Simulation summary

Calculations on bare amorphous Al2O3 (1.11 nm² cell) with HSE06//r2SCAN+rVV10 (remark: one patch of a glass that a learned potential made) yield a valence band maximum of the slab's upper half relative to vacuum of -8.04 eV and a local LUMO energy in the slab's upper half (vacuum level as zero) of -2.64 eV.
Calculations on a Ga atom (with a share of the trapped electrons; neighbours O at 1.84, 1.84 and 1.94 Å; nearest metal Ga at 2.60 Å; 2.92 Å from the defect) at an O vacancy holding one H (charge -1; as H on metal; the missing O was bonded to 1 In, 1 Ga and 1 Zn; nearest metals Zn at 2.0 Å, In at 2.1 Å, Ga at 2.2 Å, Ga at 2.6 Å and Ga at 2.9 Å) in amorphous InGaZnO4 with r²SCAN (remark: such values missed their lab check; a learned potential made the glass; it may ionize in a larger cell; metals trap two of the electrons, and in HSE06 such forms are almost never as stable as charge +1) yield a C_Q (e²qQ/h) of ⁷¹Ga of 26.2 MHz and a quadrupolar asymmetry parameter ηQ of 0.88.
Calculations on a slab model of the orthorhombic Pca21 HfO₂ (011) surface (free-standing, 8 cation layers) (polarization along c, H₂O adsorbed on both sides, 4 per side per 37 Å² surface cell) with r2SCAN+rVV10 (remark: not checked against measurements) yield a distance between cation planes 1 and 2, counting from the positively polarised side of 1.618 Å, a distance between cation planes 2 and 3, counting from the positively polarised side of 1.848 Å, a distance between cation planes 3 and 4, counting from the positively polarised side of 1.783 Å, a distance between cation planes 4 and 5, counting from the positively polarised side of 1.802 Å, a distance between cation planes 5 and 6, counting from the positively polarised side of 1.787 Å and a distance between cation planes 6 and 7, counting from the positively polarised side of 1.766 Å.
With transition-state theory on optB88-vdW//r2SCAN+rVV10, we obtain for the reaction Hf(NMe2)4 → Hf(NMe2)3* + NMe2* (Hf(NMe2)4 = tetrakis(dimethylamido)hafnium) at a full inhibitor layer of HCOOH (bound by HCOOH → CHO2* + ½ H2; 7.4 per nm²), less one molecule per cell, on pristine W(110) (lateral cell area 1.48 nm², under 10 Pa of gas) (remark: not checked against measurements; the inhibitors move aside, over an unknown barrier; with estimated vibrations) a log k (base 10, k in s⁻¹) for the surface reaction from the adsorbed state at 250 °C of -8.1.
With a collision-limit estimate on r2SCAN-D4//PBE0-D3(BJ), we obtain for the gas-phase reaction Os(CO)5 → Os(CO)4 + CO (remark: not checked against measurements) an upper bound on log10(k∞/s⁻¹) at 200 °C of -3.4, an upper bound on log10(k∞/s⁻¹) at 300 °C of 0.4 and an upper bound on log10(k∞/s⁻¹) at 400 °C of 3.0.
Calculations on SiH2(NEt2)2 adsorbed on Si0.5Ge0.5(100)-(2×1), with one Cl on each dimer atom (0.41 intact molecules per nm²) with r2SCAN+rVV10 (remark: one random arrangement of the alloy) yield a q_ads (Bader, net) of 0.02 e and an adsorption-induced change in vacuum level, ΔE_vac of -0.10 eV.
With ωB97M-V/SMD//B3LYP-D4, we obtain for the conversion of H₂O₂ and GeH(GeH₃)₂(SiH₃) to H₂O and GeH(GeH₃)(SiH₃)(OGeH₃) in an aqueous medium (undissociated species, c = 1 mol/L, pure H2O as implicit solvent only) (remark: checked against only a few measurements) a ΔrG(25 °C) of -332.7 kJ/mol and an electronic reaction energy ΔE of -345.7 kJ/mol.
With CCSD(T)//PBE0-D3(BJ), we obtain for the gas-phase reaction CaCl2 → CaCl + Cl (remark: not checked against measurements) a bond dissociation enthalpy at 298 K of 476.6 kJ/mol.
Calculations on the gas-phase dissociative ionization e⁻ + Mo(OH)4 → Mo(OH)3⁺ + OH + 2 e⁻ with r2SCAN-D4//ωB97X-D3(BJ) (remark: not checked against measurements; a ground state's spin is unsure) yield a thermochemical threshold at 0 K of 11.04 eV.
Calculations on CH₂C(C)C(C)CH₂O(a) → CH₂C(C)C(C)CH₂(a) + O(a) on the Ru(0001) surface with a preadsorbed oxygen density of 11.8 atoms/nm² (slab cell with a surface area of 1.02 nm²) with optB88-vdW//rev-vdW-DF2 (remark: the same calculation in rev-vdW-DF2 missed its lab check on clean surfaces' barriers) yield a forward barrier Ea,fwd, referenced to the adsorbed reactant of 0.66 eV, a reverse activation barrier from the separately adsorbed products of 1.64 eV and a transition-state energy relative to that on the clean surface, both referenced to the gas phase of 3.49 eV.
With DD-PBE0 on HSE06 geometries, we obtain for lithium at the gallium position in alpha-GaN (charge 0, spin 1, about Cs symmetry, nucleus: Ga with 4 N at 1.89 to 1.97 Å, 3.86 Å from the atom with the most spin, mean of 2 alike) a ⁶⁹Ga quadrupole coupling constant of -17.5 MHz and a Voronoi spin population of the atom of -0.002 electrons.
Calculations on wurtzite ZnO with Mg on 16.7% of the cation sites ((0001) film at -3% biaxial strain, one quasi-random Zn40Mg8O48 cell) with r2SCAN+rVV10 yield a V per cation of 22.71 Å3, a lattice parameter ratio c/a of 1.702, a mean u parameter of 0.3657 and a mean biaxial stress (tension positive) of -6.9 GPa.
Calculations on a nitrogen monovacancy in beta-Si₃N₄ (charge 0, spin 1/2, on the N site with 3 Si at a mean 1.73 Å, about Cs symmetry, nucleus: N with 3 Si at 1.73 Å, 1.73 Å from the atom with the most spin) with r2SCAN on HSE06 geometries (remark: in a test radical the isotropic part was over 25% off the all-electron value) yield a ¹⁴N isotropic hyperfine coupling constant of 30.6 MHz and a nitrogen-14 anisotropic hyperfine parameter (A∥ − a)/2 of 3.59 MHz.
Calculations on chromium at an interstitial site in Hf1 O4 Zr1 (Cmmm, orthorhombic) with DD-RSH-CAM (remark: a lower state may be missing; less sure for a partly filled d or f shell; this method missed its lab check) yield a (4+/3+) CTL above the VBM of 0.76 eV, a (4+/3+) CTL below the CBM of 5.69 eV, a (3+/2+) CTL above the VBM of 4.32 eV, a (3+/2+) CTL below the CBM of 2.13 eV, a (2+/+) CTL above the VBM of 5.46 eV and a (2+/+) CTL below the CBM of 0.99 eV.
With r2SCAN+rVV10, we obtain for cleavage along the (0001) plane of Sb2 Te3 (R3̄m, rhombohedral) (tetradymite structure, cut between atomic planes 2.98 Å apart, with Te outermost on both sides) a rigid decohesion energy at an opening of 1.05 Å of 0.103 J m⁻², a rigid decohesion energy at an opening of 1.4 Å of 0.146 J m⁻², a rigid decohesion energy at an opening of 1.9 Å of 0.197 J m⁻², a rigid decohesion energy at an opening of 2.6 Å of 0.243 J m⁻², a rigid decohesion energy at an opening of 3.6 Å of 0.278 J m⁻² and an energy per unit area to pull the two halves far apart without relaxation of 0.323 J m⁻².
With vdW-DF2, we obtain for H adatom on clean Ti(0001) (θ = 0.84 nm⁻²) a min. d(H–Ti), adsorbate H to surface Ti of 2.01 Å.
Calculations on F on P's site in zinc-blende InP (F-43m) (neutral, F relaxed off the site, like an interstitial beside a vacancy, 1e20 defects/cm³, 300 K, relaxation-time approximation) with HSE06 (partly with r2SCAN force constants) + T-matrix and Boltzmann transport (remark: the same calculation in r2SCAN missed its lab check; rough, as an atom is too loosely held to be harmonic) yield a frequency at which the cumulative κL reaches 50% of its total of 0.73 THz and a MFP below which phonons contribute 50% of the lattice thermal conductivity of 930 nm.
With r2SCAN on r2SCAN+rVV10 geometries, we obtain for the reaction Si-O + H2O → Si-OH + H-O of one molecule with one Si-O bond in CaMgSi₂O₆ with an amorphous structure (single typical site, bond length 1.62 Å, target Si coordination: 4 O, leaving O coordination: 1 Si and 2 Ca, angles to the bond at O: 94°, 108°) (remark: barely checked against measurements; a learned potential made the glass; other bonds change too; probably about 0.2 eV too low, to judge by coupled cluster on molecules; the search is unsure in glasses with a metal; the highest of 2 saddles; includes the molecule's move from another atom, where it may react more easily; a higher saddle may lie on the way) a reaction barrier measured from the molecule's most stable state beside the bond of 1.13 eV.
Calculations on the gas-phase reaction Hf(iBu)4 → HfH(iBu)3 + Me2C=CH2 with r2SCAN-D4//PBE0-D3(BJ) (remark: not checked against measurements; the saddle lies below the separated products) yield a ΔH‡_298K for a single step of 94.9 kJ/mol.
With rev-vdW-DF2, we obtain for HCO adsorbed on Si-terminated tetragonal MoSi2(112) (remark: this method missed its lab check) a formation energy relative to CH₄(g), H₂O(g) and H₂(g) of 1.30 eV.
With r2SCAN on HSE06 geometries, we obtain for Al on Si's site next to interstitial O in 4H-SiC (P63mc) (4H polytype, charge 0, spin 1/2, on the quasi-cubic site of Si, about Cs symmetry, nucleus: Si with 4 C at 1.82 to 1.88 Å, 1.82 Å from the atom with the most spin, mean of 2 alike) (remark: the isotropic part lacks core polarization) an A_iso(²⁹Si) of 32.6 MHz and a ²⁹Si anisotropic hyperfine parameter b (with A∥ = a + 2b) of 1.03 MHz.
With PBEsol on HSE06 geometries, we obtain for the model's 2 O atoms bonded to two In and one Zn in the amorphous InGaZnO4 in a stack of amorphous Al2O3 on amorphous InGaZnO4 (remark: atoms' shifts narrowly missed their lab check; one small model of the interface) a site-averaged O 1s XPS binding energy shift from the mean peak position inside the amorphous InGaZnO₄ (initial-state approximation) of -0.27 eV, a minimum O 1s binding energy shift without final-state screening, measured from the average line inside the amorphous InGaZnO₄ of -0.29 eV and a highest initial-state O 1s CLS from the average line in the interior of the amorphous InGaZnO₄ of -0.25 eV.
With optB88-vdW//rev-vdW-DF2, we obtain for the reaction H2O* + I* → HI* + OH* on Co(0001) (remark: the same calculation in rev-vdW-DF2 missed its lab check) an Ea relative to separately adsorbed reactants of 1.58 eV.
With HSE06, we obtain for an N dangling bond (backed by three Ga) with O in place of the N near the interface of Al2SiO5 on GaN(0001) (d = 1.2 Å into GaN, interface 2: N-polar GaN(0001̄)/Al₂SiO₅) (remark: one site in one model) a net spin polarization N↑ − N↓ in charge state +2 of 0.00 μ_B, a nearest-neighbor distance of the O atom, to Ga, charge state +2 of 1.874 Å and a Q(O) from IAO analysis, charge state +2 of -0.73 e.
With HSE06, we obtain for a vacancy of O next to a vacancy of O in HfSiO4 (I41/amd) (charge -3, spin 1/2, about C1 symmetry, nucleus: Hf with 6 O at 2.11 to 2.68 Å and 1 Hf at 3.06 Å, 3.06 Å from the atom with the most spin) (remark: hardly checked against measurements for such a metal; the orbital term is left out, and may be large; the isotropic part lacks core polarization) a principal component of A(¹⁷⁷Hf) with the smallest absolute value of 89.9 MHz, a ¹⁷⁷Hf A-tensor eigenvalue of intermediate magnitude of 93.0 MHz and a ¹⁷⁷Hf A-tensor eigenvalue of largest magnitude of 117 MHz.
Calculations on the reaction C=C + H2O → C(OH)-CH of one molecule with one C=C bond in a-C:H with 36 at.% H (modeled as C₉₆H₅₄) (at one 1.35 Å bond picked for a low transition state, with the attacked C bonded to 3 C, and the double bond's other C to 3 C at angles of 109° and 115° to the bond) with r2SCAN on r2SCAN+rVV10 geometries (remark: not checked against measurements; the glass is a bond-switching model) yield an initial-state energy (molecule next to the bond) referenced to the free gas and the bare glass of -0.01 eV.
With LAK, we obtain for interstitial H in a stack of amorphous HfO2 and amorphous SiO2 between TiN(001) electrodes with 1.7 more O per nm² (10.9 Å from the electrode's outer plane at interface 1 (with the amorphous HfO2) and 1.4 Å from the boundary between the oxides, in the amorphous HfO2, 8.6×10¹³ per cm²) (remark: one site in one model) an electrons donated by the defect to the electrode (Bader) of -0.52 and a Q_Bader(H) of -0.58 e.
Calculations on the Ruddlesden-Popper phase Sr₂TiO₄ ((001) film coherently strained to LaNiO₃, space group I4/mmm) with r2SCAN+rVV10 (remark: not checked against measurements) yield an average Sr–ligand bond length of 2.648 Å, a shortest bond distance involving strontium of 2.482 Å, an effective CN of Sr atoms of 8.8, a maximum Sr displacement from the ideal position of 0.05 Å, an average Ti–ligand bond length of 1.930 Å and a shortest bond distance involving titanium of 1.903 Å.
Calculations on the surface dissociation step RhF₃* + * → RhF₂* + F* on Al/Rh-terminated RhAl(110) with rev-vdW-DF2 (remark: this method puts whole depositions too far uphill) yield a reaction energy at infinite separation of the adsorbed species of -0.90 eV.
With one-shot HSE06 on r2SCAN+rVV10 orbitals and geometries, we obtain for a free-standing (001) film of 6 cation layers cut from monoclinic (P21/c) ZrO2 (at +1.5% biaxial strain, bare) (remark: not checked against measurements; the k-mesh can miss a band edge) an average ionization potential of the two surfaces of 7.96 eV, a χ (mean of both faces) of 2.83 eV and a calculated bandgap energy (counting any surface states) of 5.13 eV.
Calculations on the I-loss channel forming GeCl₃⁻ in DEA to gaseous GeCl₃I with r2SCAN-D4//ωB97X-D3(BJ) (remark: not checked against measurements) yield a thermochemical threshold at 0 K of -1.28 eV.
With RPBE//rev-vdW-DF2, we obtain for the dissociation of adsorbed CH₃C(CH)O into adsorbed CH₃C(C)O and H on Mo(110) (remark: not checked against measurements) a reaction energy at infinite separation of the adsorbed species of -0.32 eV.